Calculated properties

| Formula | System | Method | Remark | Result |
|---|---|---|---|---|
| reduced-density amorphous InGaZnO4 (ρ = 5.53 g cm⁻³) | In atom (bonded to 5 O; 3.38 Å from the defect) at interstitial H (charge -1; as a hydroxyl; nearest metals Zn at 2.4 Å, Ga at 2.5 Å, In at 2.5 Å, In at 2.8 Å and Ga at 3.2 Å) | LAK on r²SCAN geometries | such values missed their lab check, which had only other elements; a learned potential made the glass; metals trap two of the electrons, and in HSE06 such forms are almost never as stable as charge +1; includes a lasting rearrangement of the glass | quadrupole coupling C_Q of ¹¹⁵In 260 MHz |
| amorphous In-Ga-Zn oxide (In:Ga:Zn = 10:1:1) | In atom (bonded to 6 O at 2.12 to 2.33 Å), defect-free, quenched sample 3 | LAK on r²SCAN geometries | such values missed their lab check, which had only other elements; a learned potential made the glass | quadrupole coupling C_Q of ¹¹⁵In 156 MHz |
| non-crystalline In2O3 | In atom (bonded to 4 O at 2.02 to 2.15 Å), defect-free, quenched sample 2 | r²SCAN | such values missed their lab check, which had only other elements; a learned potential made the glass | quadrupole coupling C_Q of ¹¹⁵In 192 MHz; field-gradient asymmetry η 0.76 |
| a-InGaZnO (In:Ga:Zn = 3:1:1) | In atom (bonded to 5 O; to 6 O without the defect; 3.75 Å from the defect) at an O vacancy holding two H (charge +2; as one H on metal and a hydroxyl; the missing O was bonded to 3 In and 1 Ga; nearest metals Ga at 1.7 Å, In at 2.3 Å, In at 2.6 Å, In at 2.9 Å and In at 3.3 Å) | HSE06 on r²SCAN geometries | such values missed their lab check, which had only other elements; a learned potential made the glass | quadrupole coupling C_Q of ¹¹⁵In 225 MHz |
| a-InGaZnO (In:Ga:Zn = 2:1:2) | In atom (bonded to 6 O at 2.09 to 2.31 Å), defect-free, quenched sample 1 | HSE06 on r²SCAN geometries | such values missed their lab check, which had only other elements; a learned potential made the glass | quadrupole coupling C_Q of ¹¹⁵In 180 MHz |
| a-InGaO (In:Ga = 1:1) | In atom (bonded to 5 O and 1 H; to 6 O without the defect; 2.37 Å from the defect) at an O vacancy holding one H (charge +1; as H on metal; the missing O was bonded to 4 In; nearest metals In at 2.2 Å, In at 2.3 Å, In at 2.4 Å, In at 2.5 Å and In at 3.7 Å) | LAK on r²SCAN geometries | such values missed their lab check, which had only other elements; a learned potential made the glass | quadrupole coupling C_Q of ¹¹⁵In 282 MHz |
| a-InGaZnO (In:Ga:Zn = 2:2:1) | In atom (bonded to 5 O; to 4 O without the defect; 3.98 Å from the defect) at interstitial H (charge -1; as H on metal; nearest metals In at 1.8 Å, In at 2.1 Å, Ga at 3.3 Å, Zn at 3.4 Å and In at 3.6 Å) | r²SCAN | such values missed their lab check, which had only other elements; a learned potential made the glass; usually not the lowest form at this charge; the sign means little, as η is near 1 | quadrupole coupling C_Q of ¹¹⁵In -339 MHz; field-gradient asymmetry η 0.96 |
| amorphous In-Ga-Zn oxide (In:Ga:Zn = 3:1:2) | In atom (bonded to 6 O; 2.53 Å from the defect) at an O vacancy holding two H (charge +2; as one H on metal and a hydroxyl; the missing O was bonded to 2 In and 1 Ga; nearest metals Ga at 1.8 Å, In at 2.2 Å, In at 2.4 Å, Ga at 3.4 Å and Zn at 3.5 Å) | LAK on r²SCAN geometries | such values missed their lab check, which had only other elements; a learned potential made the glass | quadrupole coupling C_Q of ¹¹⁵In 191 MHz |
| amorphous In-Zn oxide (In:Zn = 1:1) | In atom (bonded to 6 O at 2.12 to 2.34 Å) (the lower in coupling of 2 such), defect-free, quenched sample 4 | r²SCAN with semicore states | such values missed their lab check, which had only other elements; a learned potential made the glass | quadrupole coupling C_Q of ¹¹⁵In 177 MHz |
| a-InGaZnO (In:Ga:Zn = 2:1:1) | In atom (bonded to 5 O; to 6 O without the defect; 2.55 Å from the defect) at interstitial H (charge -1; as a hydroxyl; nearest metals In at 2.6 Å, In at 2.6 Å, Ga at 2.6 Å, In at 3.0 Å and In at 3.1 Å) | LAK on r²SCAN geometries | such values missed their lab check, which had only other elements; a learned potential made the glass; it may ionize in a larger cell; metals trap two of the electrons, and in HSE06 such forms are almost never as stable as charge +1; includes a lasting rearrangement of the glass | quadrupole coupling C_Q of ¹¹⁵In -195 MHz |
| a-InGaO (In:Ga = 3:1) | In atom (bonded to 6 O; 3.21 Å from the defect) at interstitial H (charge -1; as H on metal; nearest metals In at 1.9 Å, In at 2.0 Å, In at 3.2 Å, In at 3.4 Å and In at 3.5 Å) | LAK on r²SCAN geometries | such values missed their lab check, which had only other elements; a learned potential made the glass; usually not the lowest form at this charge | quadrupole coupling C_Q of ¹¹⁵In -146 MHz |
| a-InZnO (In:Zn = 5:1) | In atom (bonded to 5 O at 2.06 to 2.29 Å), defect-free, quenched sample 1 | r²SCAN with semicore states | such values missed their lab check, which had only other elements; a learned potential made the glass | quadrupole coupling C_Q of ¹¹⁵In -292 MHz |
| amorphous In-Ga-Zn oxide (In:Ga:Zn = 4:2:3) | In atom (bonded to 5 O; 3.93 Å from the defect) at an O vacancy holding one H (charge -1; as H on metal; the missing O was bonded to 2 In and 2 Zn; nearest metals Zn at 1.8 Å, Zn at 1.9 Å, In at 2.1 Å, In at 2.5 Å and Zn at 3.6 Å) | LAK on r²SCAN geometries | such values missed their lab check, which had only other elements; a learned potential made the glass; it may ionize in a larger cell; metals trap two of the electrons, and in HSE06 such forms are almost never as stable as charge +1 | quadrupole coupling C_Q of ¹¹⁵In 188 MHz |
| amorphous In-Ga-Zn oxide (In:Ga:Zn = 4:1:1) | In atom (bonded to 4 O; to 5 O without the defect; 2.27 Å from the defect) at an O vacancy holding one H (charge -1; as H on metal; the missing O was bonded to 1 In and 2 Ga; nearest metals Zn at 1.7 Å, In at 1.8 Å, In at 2.3 Å, In at 2.4 Å and Ga at 3.5 Å) | LAK on r²SCAN geometries | such values missed their lab check, which had only other elements; a learned potential made the glass; metals trap two of the electrons, and in HSE06 such forms are almost never as stable as charge +1 | quadrupole coupling C_Q of ¹¹⁵In 271 MHz |
| a-InGaZnO (In:Ga:Zn = 1:1:2) | In atom (bonded to 5 O at 2.06 to 2.29 Å), defect-free, quenched sample 3 | r²SCAN with semicore states | such values missed their lab check, which had only other elements; a learned potential made the glass | quadrupole coupling C_Q of ¹¹⁵In -316 MHz |